First-principles data

[rev-vdW-DF2] rhombohedral B₁₃N₂ (remark: not checked against measurements; has imaginary modes; its phonons are doubtful): harmonic-phonon reaction enthalpy for formation from α-boron and N₂ gas (298 K, 1 bar) = -0.225 eV/atom
[scalar-relativistic LDA] isolated neutral Sb–Hg atom pair, lowest electronic state found, relative to the separate atoms (remark: not checked against measurements): interaction energy at a separation of 0.4 Å = 8772.0 eV, interaction energy at a separation of 0.45 Å = 6130.9 eV, interaction energy at a separation of 0.5 Å = 4439.6 eV, interaction energy at a separation of 0.6 Å = 2493.8 eV, interaction energy at a separation of 0.7 Å = 1443.2 eV, interaction energy at a separation of 0.8 Å = 862.5 eV